Computed values

When BiMg2ScO6 (space group No. 146) is calculated with r2SCAN shifted to the HSE06 gap, the direct absorption edge (α = 1 μm⁻¹) is 3.64 eV, the theoretical absorption onset relative to the band gap is 0.08 eV, the direct absorption edge (α = 10 μm⁻¹) is 3.96 eV, the direct optical absorption coefficient α at λ = 589 nm is 0.00 per μm and the ideal solar cell efficiency η (thickness L = 0.5 μm, direct absorption) is 0.7 %.
We ran r2SCAN shifted to the HSE06 gap on AgZnGaF6 (space group No. 163) and found that its long-wavelength limit of the optical refractive index n_∞ is 1.50, its optical dielectric constant is 2.25, its n(589 nm) is 1.51, its Δn(λ → ∞) is 0.011, its Δn(589 nm) is 0.011 and its Abbe number is 68.